Calculated properties

Within PBEsol, Ni3Sb4 (space group C2/m, #12) is found to have a mean Ni–neighbor distance (8 nearest neighbors) of 2.665 angstrom.